Simulation summary

When a random solid solution of YMoxMn1−xB4 (x = 0.5) (Pbam) is calculated with r2SCAN meta-GGA, the mean sizes of spin moments in atomic spheres (Mo) is 0.13 μB and the mean sizes of spin moments in atomic spheres (Mn) is 2.24 μB.
We ran r2SCAN meta-GGA on a random solid solution of Pd1−xAgx (x = 0.254) (Fm-3m) and found that its mean sizes of spin moments in atomic spheres (Pd) is 0.26 μB.
We ran r2SCAN meta-GGA on a random solid solution of Sr(GdxY1−x)2O4 (x = 0.375) (Pnma) and found that its mean sizes of spin moments in atomic spheres (Gd) is 6.84 μB.
When a random solid solution of GexV1−xS (x = 0.75) (Pnma) is calculated with r²SCAN+rVV10 (remark: The cell didn't keep the structure that is given, since its atoms moved up to 1.7 Å from their sites and it was strained by 5%, so its values are those of a distorted form), the mean sizes of spin moments in atomic spheres (V) is 2.09 μB.